Calculated properties

8H-ZnS (P63mc), at 6 GPa by DFT-LDA => hole mass (harmonic mean over directions) 0.408 m_e [experiment: ZnS (phase not stated) at ambient pressure: hole mass 0.58 m_e]
SnSiC2 (P3m1) by GGA-PBEsol => hole mass (harmonic mean over directions) 0.466 m_e, shear modulus (Hill average) 116.2 GPa, Young's modulus (Hill average) 283.7 GPa, elastic constant C11 333.9 GPa, elastic constant C12 95.12 GPa
Sn3N4 (P31c) by GLLB-SC (remark: doubtful) => hole mass (harmonic mean over directions) 1.890 m_e
ZrTiO4 (I-4m2), +2% biaxial strain in the (001) plane by DFT-LDA (remark: doubtful) => hole mass (harmonic mean over directions) 2.182 m_e
t-LaVO4 by GGA-PBEsol (remark: doubtful) => hole mass (harmonic mean over directions) 1.481 m_e
SrPbSnTiO6 (I-4), +1.5% biaxial strain in the (100) plane by DFT-LDA => hole mass (harmonic mean over directions) 1.149 m_e, energy relative to the unstrained cell 5.193 meV/atom, mean in-plane stress, positive in tension 4.592 GPa
ZrMoO5 (Pm), -0.5% biaxial strain in the (010) plane by GGA-PBE => hole mass (harmonic mean over directions) 1.976 m_e, energy relative to the unstrained cell 0.821 meV/atom, mean in-plane stress, positive in tension -1.511 GPa
InGa3O6 (R3) by GGA-PBEsol (remark: doubtful) => hole mass (harmonic mean over directions) 1.524 m_e
Cu8O2SeS (F-43m), -3% biaxial strain in the (001) plane, other dimensions held by rev-vdW-DF2 => hole mass (harmonic mean over directions) 0.293 m_e
La2ScAlO6 (P4/mmm), at 8 GPa by WC (remark: doubtful) => hole mass (harmonic mean over directions) 1.128 m_e
Li4MoCrO8 (Amm2), -2.4% uniaxial strain along [010] by GGA-PBEsol => hole mass (harmonic mean over directions) 1.763 m_e, energy relative to the unstrained cell 1.814 meV/atom, uniaxial stress, positive in tension -1.905 GPa
InGaS2 (R3m) by r2SCAN+D3(BJ) => hole mass (harmonic mean over directions) 0.356 m_e